La on Ba's site in Ba3SrZn2W2O12 (space group R3m) (site 3a at 0 0 0.5, in the growth that favours it most) was studied in r²SCAN with HSE06 band edges (remark: further charges may be stable), where its midgap formation energy equals -0.79 eV. Lanthanum on the indium site (La_In) in In1 La1 O4 Sr1 (space group Pca2₁, #29) (growth conditions most conducive to defect formation) was studied in r²SCAN with HSE06 band edges, where its midgap formation energy equals 1.05 eV. A gadolinium-on-mercury substitution (Gd_Hg) in Hg1 Mg1 Te2 (space group I4̄2d, #122) (growth conditions most conducive to defect formation) was studied in r²SCAN+rVV10 with HSE06 band edges (remark: further charges may be stable), where its midgap formation energy equals 1.12 eV. A titanium-on-aluminum substitution (Ti_Al) in Al4 O8 Si1 (space group C2/m, #12) (Wyckoff 4i, x = 0.24, y = 0, z = 0.64, growth conditions giving the defect its lowest formation energy) was studied in r²SCAN with HSE06 band edges, where its midgap formation energy equals 0.40 eV. Within r²SCAN with HSE06 band edges, a tin-on-antimony substitution (Sn_Sb) in Sb₂(SO₄)₃ (antimony sulfate) (space group P2₁/c, #14) (Wyckoff position 4e (0.12, 0.2, 0.44), at the chemical potential limit most favorable to the defect) is found to have a midgap formation energy of 0.10 eV. An oxygen-on-fluorine substitution (O_F) in α-yttrium fluorosulfide (growth conditions most conducive to defect formation) was studied in r²SCAN with HSE06 band edges, where its midgap formation energy equals 0.44 eV. Within r²SCAN with HSE06 band edges, a cobalt-on-calcium substitution (Co_Ca) in Ba1 Ca2 O9 Si3 (space group P1̄, #2) (Wyckoff 2i, x = 0.27, y = 0.22, z = 0.49, growth conditions giving the defect its lowest formation energy) is found to have a midgap formation energy of 0.87 eV. A chlorine-on-oxygen substitution (Cl_O) in Li7 Nb1 O6 (space group R3, #146) (Wyckoff site 9b, x = 0.05, y = 0.35, z = 0.93, growth conditions minimizing the defect formation energy) was studied in r²SCAN with HSE06 band edges (remark: further charges may be stable; The perfect crystal gains by a distortion that a defect or a carrier set off in another calculation, so it is probably unstable at 0 K, and these numbers are for the undistorted form), where its midgap formation energy equals 0.50 eV. Within r²SCAN with HSE06 band edges, Nb on Hf's site in Y4Hf3O12 (space group P-1) (site 2i at 0.49 0.99 0.75, in the growth that favours it most) is found to have a midgap formation energy of -0.54 eV. Within r²SCAN with HSE06 band edges, Nb on Si's site in BaSi(PO4)2 (space group C2/m) (in the growth that favours it most) is found to have a midgap formation energy of 0.98 eV. A titanium-on-tantalum substitution (Ti_Ta) in trirutile zinc tantalate (growth conditions most conducive to defect formation) was studied in r²SCAN with HSE06 band edges, where its midgap formation energy equals 0.25 eV. Within r²SCAN with HSE06 band edges, an arsenic-on-tellurium substitution (As_Te) in Ba3 O9 Te2 (space group P6₃/mmc, #194) (growth conditions most conducive to defect formation) (remark: further charges may be stable) is found to have a midgap formation energy of 1.83 eV. Within r²SCAN with HSE06 band edges, tellurium on the germanium site (Te_Ge) in Ge1 O6 Te2 (space group P2₁/c, #14) (growth conditions most conducive to defect formation) (remark: further charges may be stable) is found to have a midgap formation energy of 1.76 eV. Within r²SCAN with HSE06 band edges, Nb on Ti's site in baddeleyite-type TiO2 (space group P21/c) (in the growth that favours it most) (remark: further charges may be stable) is found to have a midgap formation energy of -1.10 eV. Within r²SCAN with HSE06 band edges, C on O's site in Hf3O3N2 (space group Cm) (site 2a at 0.11 0 0.18, in the growth that favours it most) (remark: further charges may be stable) is found to have a midgap formation energy of 2.51 eV. Lead on the zirconium site (Pb_Zr) in O9 Pb3 Ti2 Zr1 (space group Pmm2, #25) (growth conditions most conducive to defect formation) was studied in r²SCAN with HSE06 band edges, where its midgap formation energy equals 0.83 eV. Within r²SCAN with HSE06 band edges, a chlorine-on-oxygen substitution (Cl_O) in Cd₃(AsO₄)₂ (cadmium arsenate) (space group P2₁/c, #14) (Wyckoff position 4e (0.12, 0.56, 0.11), at the chemical potential limit most favorable to the defect) is found to have a midgap formation energy of 0.67 eV. A manganese-on-tungsten substitution (Mn_W) in Ba2 O6 Sr1 W1 (space group C2/m, #12) (growth conditions most conducive to defect formation) was studied in r²SCAN with HSE06 band edges, where its midgap formation energy equals 0.82 eV. Interstitial H in double perovskite Ba2ScTaO6 (space group Fm-3m) (in the growth that favours it most) was studied in r²SCAN with HSE06 band edges, where its midgap formation energy equals 0.91 eV. Interstitial In in In6MoO12 (space group R-3) (in the growth that favours it most) was studied in r²SCAN with HSE06 band edges (remark: further charges may be stable), where its midgap formation energy equals 0.11 eV. Within r²SCAN+rVV10 with HSE06 band edges, N on Se's site in alpha-GeSe (space group Pnma) (in the growth that favours it most) is found to have a midgap formation energy of 1.94 eV. Within r²SCAN with HSE06 band edges, a niobium-on-titanium substitution (Nb_Ti) in orthorhombic perovskite barium titanate (growth conditions most conducive to defect formation) (remark: further charges may be stable; By its imaginary polar vibration the perfect crystal would distort at 0 K, and these numbers are for the undistorted form) is found to have a midgap formation energy of -1.32 eV. Within r²SCAN with HSE06 band edges, La on Ca's site in CaSc2TiO6 (space group R3) (in the growth that favours it most) (remark: further charges may be stable) is found to have a midgap formation energy of -0.57 eV. Within r²SCAN with HSE06 band edges, indium on the aluminum site (In_Al) in Al1 In3 N4 (space group Cm, #8) (μ_i fixed by the host's decomposition phases) (remark: Its formation energy is below zero at every Fermi level, so either the crystal takes up this defect in bulk, or a competing phase that would limit it isn't listed) is found to have a midgap formation energy of -0.63 eV.